Computed values

r²SCAN predicts that TiCo2Si3 (#191) has a magnetic moment of 0.00 μB/atom.

GGA-PBE predicts that Hf4Pt5Sn6 (#82) has a magnetic moment of 0.00 μB/atom.

LAK predicts that Cs2P3 (#69) has a magnetic moment of 0.00 μB/atom.

r2SCAN+U gives KMnSn3O8 (#8) (remark: the magnetic order is undecided) a magnetic moment of 0.31 μB/atom.

r2SCAN+rVV10 predicts that SrNi4Sn2 (#140) has a magnetic moment of 0.00 μB/atom.

r2SCAN+rVV10 gives Cs2TlBiBr6 (#225) a magnetic moment of 0.00 μB/atom.

r²SCAN predicts that AgFeO(SO4) (#15) has a magnetic moment of 0.00 μB/atom.

r²SCAN gives Cr3MnB2 (#22) a magnetic moment of 0.00 μB/atom.

GGA-PBE predicts that rock-salt SnAs (#225) has a magnetic moment of 0.00 μB/atom.

r2SCAN+U gives AgNbF6 (#148) a magnetic moment of 0.00 μB/atom.

r2SCAN+rVV10 gives BaHfCl6 (#84) a magnetic moment of 0.00 μB/atom.

r²SCAN gives Zn2Ru2O7 (P-31m) a magnetic moment of 0.00 μB/atom.